Simulation summary

According to r²SCAN+rVV10, K2AsH (Cmcm, orthorhombic) has a ΔE(VB1–VB2) of 0.00 eV.

At the r²SCAN+rVV10 level, C14H10N2O9Zn (C2/c, monoclinic) shows a ΔE(VB1–VB2) of 0.00 eV.

At the r²SCAN+rVV10 level, C11H11ClN4O2 (Cc, monoclinic) shows a ΔE(VB1–VB2) of 0.00 eV.

At the DFT (r2SCAN) level, TbSeO3F (P2_1/m, monoclinic) shows a ΔE(VB1–VB2) of 0.00 eV.

At the DFT (r2SCAN) level, RbAc(SO4)2 (P-1) shows a ΔE(VB1–VB2) of 0.03 eV.

According to r²SCAN+rVV10, SnCdRb2Te4 (I-42m, tetragonal) has a ΔE(VB1–VB2) of 0.00 eV.

According to DFT (r2SCAN), KRbSb2O4 (C2, monoclinic) has a ΔE(VB1–VB2) of 0.96 eV.

According to DFT (r2SCAN), TiThCeN4 (Cmcm, orthorhombic) has a ΔE(VB1–VB2) of 0.00 eV.

According to DFT (r2SCAN), Dy2O3 (dysprosium(III) oxide) (R-3c, rhombohedral) has a ΔE(VB1–VB2) of 0.01 eV.

At the DFT (r2SCAN) level, MoZn3N4 (Pmn2_1, orthorhombic) shows a ΔE(VB1–VB2) of 0.39 eV.

At the DFT (r2SCAN) level, NbRhCa2O6 (P2_1/c, monoclinic) shows a ΔE(VB1–VB2) of 0.00 eV.

According to r²SCAN+rVV10, NaTlAg2Cl6 (R3) has a ΔE(VB1–VB2) of 0.00 eV.

According to DFT (r2SCAN), BiZnLaO (P4/nmm, tetragonal) has a ΔE(VB1–VB2) of 0.00 eV.

According to DFT (r2SCAN), olivine InLiGeO4 has a ΔE(VB1–VB2) of 0.00 eV.

At the DFT (r2SCAN) level, CaGeO3 (calcium metagermanate) (P-1, triclinic) shows a ΔE(VB1–VB2) of 0.00 eV.

At the r²SCAN+rVV10 level, ordered CdSe0.5S0.5 (P3m1, trigonal) shows a ΔE(VB1–VB2) of 0.00 eV.

At the DFT (r2SCAN) level, NbTa2Na3N6 (C2/m, monoclinic) shows a ΔE(VB1–VB2) of 0.00 eV.

According to DFT (r2SCAN), Ba(SCN)2 (barium thiocyanate) (C2/c, monoclinic) has a ΔE(VB1–VB2) of 0.00 eV.

At the r²SCAN+rVV10 level, C22H13BrO3 (P-1, triclinic) shows a ΔE(VB1–VB2) of 0.04 eV.

At the DFT (r2SCAN) level, ordered Mg0.5Cd0.5S (P1, triclinic) shows a ΔE(VB1–VB2) of 0.02 eV.

According to r²SCAN+rVV10, Bi2TbK3Te6 (C2/m, monoclinic) has a ΔE(VB1–VB2) of 0.01 eV.

At the r²SCAN+rVV10 level, chalcopyrite LiGaTe2 (I-42d) shows a ΔE(VB1–VB2) of 0.13 eV.

At the DFT (r2SCAN) level, Mg2ScO2(PO4) (C2/c) shows a ΔE(VB1–VB2) of 0.03 eV.

At the r²SCAN+rVV10 level, C18H20 (P21/c) shows a ΔE(VB1–VB2) of 0.00 eV.